1. Cs<sub>4</sub>K<sub>2</sub>Ti<sub>2</sub>O<sub>7</sub> (space group P2<sub>1</sub>/c, #14): r²SCAN ρ 4.05 g/cm3, formation energy with respect to competing phases 4 meV atom⁻¹, cohesive energy E<sub>c</sub> 4.65 eV/atom
2. TlGe<sub>2</sub>Te<sub>3</sub> (space group P-31m, #162): r²SCAN+rVV10 net spin moment 0.00 μB/atom